We ran ωB97M-V/SMD//B3LYP-D4 on the splitting of the Si–Si bond of the SiGeSn model cluster Si(SiH₃)(SnH₃)(OH)-SiH₃ in water with HF₂⁻ as the etching species (3 extra explicit H2O, [etchant] = 1 M, associative pathway) (remark: this method missed its lab check; no saddle was found, so a constrained structure stands in for it) and found that its electronic energy change from the separated reactants to the second transition state, in which the Si–Si bond is cleaved is -0.6 kJ/mol. When Ge-Ge bond cleavage in Ge(GeH₃)₂(OH)-GeH₃ (a cluster model of germanium) by NH₂O⁻ in aqueous solution (3 extra explicit H2O, [etchant] = 1 M, associative pathway) is calculated with ωB97M-V/SMD//B3LYP-D4 (remark: this method missed its lab check; no saddle was found, so a constrained structure stands in for it), the electronic energy change from the separated reactants to the second transition state, in which the Ge–Ge bond is cleaved is -4.4 kJ/mol. We ran ωB97M-V/SMD//B3LYP-D4 on aq. HO₂⁻ oxidation of Ge(OH)₂F-SiH₃ (Ge-Si bond, cluster model for SiGe) (3 more waters included explicitly, 1 mol dm⁻³ etchant, oxidation proceeds stepwise) (remark: this method missed its lab check) and found that its electronic energy of the second transition state relative to the separated reactants (Si-O forms and Ge-O breaks) is -57.2 kJ/mol and its electronic energy of the third transition state relative to the separated reactants (Ge-O forms, Ge-Si breaks, O-O breaks and H transfer) is -58.0 kJ/mol. When the aqueous oxidation of the Al-N bond of Al(OH)2(H2O)-NH2 (a cluster model of AlN) by Br2 (3 further explicit waters, etchant at 1 mol/L, multistep oxidation) is calculated with ωB97M-V/SMD//B3LYP-D4 (remark: this method missed its lab check; no saddle was found, so a constrained structure stands in for it; includes the metal's uptake of water; the metal may hold too few waters), the electronic energy change from the separated reactants to the second transition state, in which the Br–Br bond is cleaved is -50.8 kJ/mol.